{"compound": "an extra Br atom in amorphous W2N", "system": "in one cell, at the highest saddle of the easiest endless path, with nearby atoms W 2.37, W 2.38, W 2.43, N 2.46, N 2.50, W 2.92, W 3.00 Å away", "method": "DFT-r2SCAN", "remark": "a learned potential made the glass; no mode is imaginary here, as the unstable one also moves the host", "lowest of the three Br vibrational frequencies with host atoms fixed [cm^-1]": 115, "rigid-host ν_vib(Br) for the middle of the three modes [cm^-1]": 240, "vibrational frequency ν_max of Br (highest of 3 modes, fixed host) [cm^-1]": 328}